Computed values

the dissociation of adsorbed CH₃Cl into adsorbed CH₃ and Cl on the Al/Rh-terminated RhAl(110) surface was studied in rev-vdW-DF2, where its C-Cl bond length in the transition state (breaking bond) equals 2.48 Å, its rigid-slab imaginary frequency at the first-order saddle point, given as a positive number equals 226 1/cm, its net Bader charge of the adsorbate at the transition state equals -0.47 e and its zero-point energy contribution to the forward activation barrier equals -0.12 eV.
the elementary step CH₃Cl* + * → CH₃* + Cl* on Al₃Ta(110) with Al termination was studied in rev-vdW-DF2, where its C-Cl bond length in the transition state (breaking bond) equals 2.35 Å, its rigid-slab imaginary frequency at the first-order saddle point, given as a positive number equals 307 1/cm, its net Bader charge of the adsorbate at the transition state equals -0.58 e and its zero-point energy contribution to the forward activation barrier equals -0.09 eV.